Calculations on HfVW2O10 [Cm, #8] with DFT-r2SCAN (remark: doubtful: the cell and its end members may not have kept one structure) yield an energy of mixing ΔE_mix (reference states: VWO5 and HfWO5, both in space group Cm) of 12.40 meV per atom.